Computed values

With r2SCAN, we obtain for Sr₃Al₂Ge₄ (space group C2/m) a Sr-4d N(EF) per eV per Sr atom of 0.42, an Al-3p N(EF) per eV per Al atom of 0.32, a Ge-4s N(EF) per eV per Ge atom of 0.10 and a Ge-4p N(EF) per eV per Ge atom of 0.22.

Calculations on LaPd₄Ge (space group Cmmm) with r2SCAN yield a plasma frequency of 3.93 eV, an rms band velocity at the Fermi level of 4.67 ×10⁵ m/s, a ρ0λ product of 16.1 ×10⁻¹⁶ Ω m², a lowest plasma frequency ωp of 3.13 eV, a largest principal value of ωp of 4.29 eV and a product of resistivity and electron mean free path along the most favourable axis of 13.0 ×10⁻¹⁶ Ω m².